We ran r2SCAN+rVV10 on the reaction H(surface) + HF(g) → F(surface) + H2(g) on Si(110):H (one H per top Si atom) after 7.2 nm⁻² of the H is displaced by F (simulation cell with a 1.25 nm² cross-section parallel to the surface) (remark: this method missed its lab check on metals) and found that its cumulative average reaction energy up to this coverage, starting from zero is -0.98 eV and its coverage-averaged reaction energy, 4.8 nm⁻² → this coverage is -0.92 eV.

When the reaction 1/2 N2(g) → N(surface) on Al(111) slab, initially bare, with N surface coverage of 14.5 atoms per square nanometre (simulation cell with a 0.83 nm² cross-section parallel to the surface) is calculated with r2SCAN+rVV10 (remark: this method missed its lab check; a rebuilt layer, which a real surface needn't reach), the cumulative average reaction energy up to this coverage, starting from zero is -2.22 eV and the coverage-averaged reaction energy, 10.9 nm⁻² → this coverage is -2.76 eV.

When the reaction HF(g) → HF(surface, split or whole) on surface of amorphous HfO₂, initially clean, with HF adsorbed at an areal density of 2.5 nm⁻² (simulation cell with a 1.20 nm² cross-section parallel to the surface) is calculated with r2SCAN+rVV10 (remark: not checked against measurements; a rebuilt layer, which a real surface needn't reach; one patch of a glass that a learned potential made), the cumulative average reaction energy up to this coverage, starting from zero is -2.22 eV and the coverage-averaged reaction energy, 0.8 nm⁻² → this coverage is -1.89 eV.

When the reaction N(surface) + 3 HF(g) → 3 F(surface) + NH3(g) on F-substituted β-Si₃N₄(0001) (rearranged, initially clean, 2.0 N replaced per nm², 3 F per replaced N) (simulation cell with a 1.50 nm² cross-section parallel to the surface) is calculated with r2SCAN+rVV10 (remark: not checked against measurements; a rebuilt layer, which a real surface needn't reach; its edge-sharing tetrahedra may be unusually reactive), the cumulative average reaction energy up to this coverage, starting from zero is -9.27 eV and the coverage-averaged reaction energy, 1.3 nm⁻² → this coverage is -10.00 eV.

When the reaction H(g) → H(surface) on clean AlN(10-10) surface after uptake of 13.0 H atoms/nm² (simulation cell with a 0.93 nm² cross-section parallel to the surface) is calculated with r2SCAN+rVV10 (remark: not checked against measurements), the cumulative average reaction energy up to this coverage, starting from zero is -3.18 eV.

We ran RPBE//r2SCAN+rVV10 on the reaction 1/2 S2(g) → S(surface) on Ni(111) slab, initially bare, with S surface coverage of 9.6 atoms per square nanometre (simulation cell with a 0.62 nm² cross-section parallel to the surface) (remark: r2SCAN+rVV10 missed its lab check; a rebuilt layer, which a real surface needn't reach; its electronic state is in doubt) and found that its cumulative average reaction energy up to this coverage, starting from zero is -1.64 eV and its coverage-averaged reaction energy, 6.4 nm⁻² → this coverage is -0.83 eV.

When the reaction H(surface) + HI(g) → I(surface) + H2(g) on Ge(111), with one H on each top Ge atom, after replacing 0.8 H per nm² by I (1.25 nm² cell) is calculated with HSE06//r2SCAN+rVV10 (remark: r2SCAN+rVV10 missed its lab check on metals), the cumulative average reaction energy up to this coverage, starting from zero is -0.82 eV.

We ran RPBE//r2SCAN+rVV10 on the reaction N(g) → N(surface) on Mo(100) slab, initially bare, with N surface coverage of 2.5 atoms per square nanometre (simulation cell with a 0.79 nm² cross-section parallel to the surface) (remark: r2SCAN+rVV10 missed its lab check; r2SCAN+rVV10's magnetism here may be an artefact) and found that its cumulative average reaction energy up to this coverage, starting from zero is -7.10 eV.

When the reaction H(g) → H(surface) on Cu(110) slab, initially bare, with H surface coverage of 11.2 atoms per square nanometre (simulation cell with a 0.72 nm² cross-section parallel to the surface) is calculated with r2SCAN+rVV10 (remark: this method missed its lab check), the cumulative average reaction energy up to this coverage, starting from zero is -2.65 eV.

When the reaction N(surface) + 3 HCl(g) → 3 Cl(surface) + NH3(g) on initially bare GaN(10-10), after replacing 2.0 N per nm² by 3 Cl each (0.99 nm² cell) is calculated with rev-vdW-DF2//r2SCAN+rVV10 (remark: not checked against measurements), the cumulative average reaction energy up to this coverage, starting from zero is -3.91 eV and the coverage-averaged reaction energy, 1.0 nm⁻² → this coverage is -3.67 eV.

When the reaction HF(g) → HF(surface, split or whole) on α-Al₂O₃(0001) (initially bare) at a coverage of 15.3 HF/nm² (simulation cell with a 1.37 nm² cross-section parallel to the surface) is calculated with r2SCAN+rVV10 (remark: not checked against measurements; a rebuilt layer, which a real surface needn't reach), the cumulative average reaction energy up to this coverage, starting from zero is -1.71 eV and the coverage-averaged reaction energy, 10.2 nm⁻² → this coverage is -1.22 eV.

We ran rev-vdW-DF2//r2SCAN+rVV10 on the reaction 1/2 H2(g) → H(surface) on H-adsorbed β-Ga₂O₃(010) (rearranged, initially bare, 7.3 atoms/nm²) (simulation cell with a 1.37 nm² cross-section parallel to the surface) (remark: not checked against measurements; a rebuilt layer, which a real surface needn't reach) and found that its cumulative average reaction energy up to this coverage, starting from zero is -0.55 eV and its coverage-averaged reaction energy, 2.9 nm⁻² → this coverage is -0.50 eV.

When the reaction HCl(g) → Cl(surface) + 1/2 H2(g) on cubic TaN(100) + 15.6 Cl/nm² (adsorbed on the bare surface) (simulation cell with a 0.77 nm² cross-section parallel to the surface) is calculated with r2SCAN+rVV10 (remark: not checked against measurements; a rebuilt layer, which a real surface needn't reach; r2SCAN+rVV10's magnetism here may be an artefact; the slab may be too thin; the starting surface has a lower form), the cumulative average reaction energy up to this coverage, starting from zero is -1.46 eV.

When the reaction HBr(g) → Br(surface) + 1/2 H2(g) on initially bare Pt(111), after adsorbing 11.2 Br per nm² (0.80 nm² cell) is calculated with rev-vdW-DF2//r2SCAN+rVV10 (remark: r2SCAN+rVV10 missed its lab check; a rebuilt layer, which a real surface needn't reach; r2SCAN+rVV10's magnetism here may be an artefact), the cumulative average reaction energy up to this coverage, starting from zero is -0.58 eV.

When the reaction HBr(g) → HBr(surface, split or whole) on siloxane-bridged α-quartz SiO₂(0001) with 3.5 HBr/nm² adsorbed on the bare surface (simulation cell with a 1.44 nm² cross-section parallel to the surface) is calculated with RPBE//r2SCAN+rVV10 (remark: not checked against measurements; a rebuilt layer, which a real surface needn't reach), the cumulative average reaction energy up to this coverage, starting from zero is -0.43 eV and the coverage-averaged reaction energy, 2.8 nm⁻² → this coverage is -0.50 eV.

When the reaction S(g) → S(surface) on initially bare Ru(0001), after adsorbing 7.9 S per nm² (0.76 nm² cell) is calculated with r2SCAN+rVV10 (remark: this method missed its lab check), the cumulative average reaction energy up to this coverage, starting from zero is -5.60 eV.

We ran RPBE//r2SCAN+rVV10 on the reaction HF(g) → HF(surface, split or whole) on fluorinated monoclinic ZrO₂(-111) (restructured, F-bearing) after a surface uptake of 1.5 HF nm⁻² (simulation cell with a 1.33 nm² cross-section parallel to the surface) (remark: not checked against measurements) and found that its cumulative average reaction energy up to this coverage, starting from zero is -0.07 eV and its coverage-averaged reaction energy, 0.8 nm⁻² → this coverage is 0.03 eV.

When the reaction HF(g) → HF(surface, split or whole) on initially bare GaAs(110), after adsorbing 8.9 HF per nm² (1.35 nm² cell) is calculated with RPA@PBEsol//r2SCAN+rVV10 (remark: r2SCAN+rVV10 missed its lab check on metals), the cumulative average reaction energy up to this coverage, starting from zero is -0.64 eV.

We ran r2SCAN+rVV10 on the reaction HF(g) → HF(surface, split or whole) on hydroxylated anatase TiO₂(001) with 4.7 terminal OH/nm² after adsorption of 4.7 HF/nm² (simulation cell with a 1.28 nm² cross-section parallel to the surface) (remark: not checked against measurements; a rebuilt layer, which a real surface needn't reach) and found that its cumulative average reaction energy up to this coverage, starting from zero is -1.31 eV and its coverage-averaged reaction energy, 3.1 nm⁻² → this coverage is -1.34 eV.

We ran r2SCAN+rVV10 on the reaction 1/2 H2(g) → H(surface) on initially clean NiSi(010) (Pnma setting, b the shortest axis) after adsorption of 0.9 H/nm² (simulation cell with a 1.13 nm² cross-section parallel to the surface) (remark: not checked against measurements; the starting surface has a lower form) and found that its cumulative average reaction energy up to this coverage, starting from zero is -0.67 eV.

We ran HSE06//r2SCAN+rVV10 on the reaction O(surface) + H2S(g) → S(surface) + H2O(g) on initially bare bixbyite In2O3(111), after replacing 3.4 O per nm² by S (simulation cell with a 1.78 nm² cross-section parallel to the surface) (remark: not checked against measurements) and found that its cumulative average reaction energy up to this coverage, starting from zero is -1.30 eV and its coverage-averaged reaction energy, 1.7 nm⁻² → this coverage is -1.19 eV.

When the reaction 1/2 Br2(g) → Br(surface) on initially bare Si0.5Ge0.5(100), with buckled dimers (p(2×2)), after adsorbing 3.3 Br per nm² (simulation cell with a 1.23 nm² cross-section parallel to the surface) is calculated with r2SCAN+rVV10 (remark: this method missed its lab check on metals; one random arrangement of the alloy), the cumulative average reaction energy up to this coverage, starting from zero is -2.26 eV and the coverage-averaged reaction energy, 1.6 nm⁻² → this coverage is -2.30 eV.

We ran RPBE//r2SCAN+rVV10 on the reaction HCl(g) → HCl(surface, split or whole) on wurtzite ZnO(10-10) (initially clean) at a coverage of 4.5 HCl/nm² (simulation cell with a 1.34 nm² cross-section parallel to the surface) (remark: not checked against measurements) and found that its cumulative average reaction energy up to this coverage, starting from zero is -1.66 eV and its coverage-averaged reaction energy, 3.0 nm⁻² → this coverage is -1.53 eV.